Computed values

Task: estimate the HSE06//r²SCAN+rVV10 result for hydroxylated m-HfO₂(1̄11) (2.3 nm⁻² terminal OH, 2.3 nm⁻² bridging OH) with 1.5 nm⁻² adsorbed HF (periodic surface cell, 1.31 nm² in area).
Answer: E_vac(modified) − E_vac(unmodified), each relative to the potential deep in the slab -0.26 eV

Q: What does ωB97M(2)//PBE0-D3(BJ) give for the gas-phase reaction Rh(C5Me5)(chd) → Rh(C5Me5) + chd (chd: 1,3-cyclohexadiene) (remark: not checked against measurements)?
A: The bond dissociation energy at 298 K (as an enthalpy) is 388.3 kJ/mol.

Task: estimate the HSE06-D3(BJ)//r²SCAN+rVV10 result for tricarbonyl(trimethylenemethane)ruthenium adsorbed on a full inhibitor layer of pyridine (bound by pyridine + H* → C5H6N*; 1.4 per nm²), less one molecule per cell, on a-TiO₂ slab with 4.1 surface OH per nm² (1.46 nm² of surface per supercell) (remark: not checked against measurements; one patch of a glass that a learned potential made).
Answer: molecular ΔE_ads (negative for binding) -0.78 eV

Q: What does optB88-vdW//rev-vdW-DF2 give for adsorbed MoF₂ + adsorbed H → adsorbed MoF + adsorbed HF on Si-terminated Mo₃Si(110) (remark: the same calculation in rev-vdW-DF2 missed its lab check; the saddle is only one stage's, and another may be higher; DFT didn't follow the whole path)?
A: The activation energy relative to the separately adsorbed reactants is 1.22 eV.